When the Σ5 (310)[001] symmetric tilt grain boundary in rock-salt TaC is calculated with PBEsol + Landauer transport (remark: the same calculation in r2SCAN missed its lab check on pure metals' clean boundaries), the RA product is 3.41 fΩ m², the average reflection probability R is 77.5 % and the specific Landauer conductance (per unit area) is 0.2272 ×10¹⁵ S/m².